With r2SCAN+rVV10, we obtain for Li2MgSnTe4 [I-4, #82] a formation energy from the elements of -0.77 eV per atom.
Calculations on LiNiPdSb [P4/nmm] with PBEsol yield a formation energy from the elements of -0.47 eV per atom.